Simulation summary

Crystal; Case; Method; Remark; Total electron-impact ionization cross section at 12 eV [Å²]; Total electron-impact ionization cross section at 15 eV [Å²]; Total electron-impact ionization cross section at 20 eV [Å²]; Total electron-impact ionization cross section at 30 eV [Å²]; Total electron-impact ionization cross section at 50 eV [Å²]; Total electron-impact ionization cross section at 70 eV [Å²]
gaseous SiF2Cl; name: chlorodifluorosilyl radical; binary-encounter-Bethe (BEB) theory on G0W0 levels//ωB97X-D3(BJ); not checked against measurements; 0.112; 0.588; 2.03; 4.60; 6.99; 7.74
gaseous GeF2(OH); name: difluoro(hydroxo)germanium; binary-encounter-Bethe (BEB) theory on G0W0 levels//ωB97X-D3(BJ); not checked against measurements; 0.0588; 0.300; 1.51; 3.74; 5.98; 6.82
gaseous TiCl3Br; name: bromotrichlorotitanium; binary-encounter-Bethe (BEB) theory on G0W0 levels//ωB97X-D3(BJ); not checked against measurements; 0.166; 2.46; 6.93; 12.5; 16.6; 17.3
gaseous SiMe3(O2CH); name: (formato)trimethylsilane; binary-encounter-Bethe (BEB) theory on G0W0 levels//ωB97X-D3(BJ); not checked against measurements; 0.226; 1.56; 5.44; 11.3; 16.3; 17.5
gaseous YCl3(PMe3); name: trichloro(trimethylphosphine)yttrium; binary-encounter-Bethe (BEB) theory on Hartree-Fock orbitals with an ωB97M-V threshold; not checked against measurements; 0.343; 3.37; 9.21; 17.2; 23.5; 24.7
gaseous InF2I; name: difluoroiodoindium; binary-encounter-Bethe (BEB) theory on G0W0 levels//ωB97X-D3(BJ); not checked against measurements; 0.322; 1.52; 3.84; 6.99; 9.87; 10.7
gaseous SnHBr3; name: tribromohydridotin; binary-encounter-Bethe (BEB) theory on G0W0 levels//ωB97X-D3(BJ); not checked against measurements; 0.642; 3.58; 8.06; 13.3; 16.6; 16.6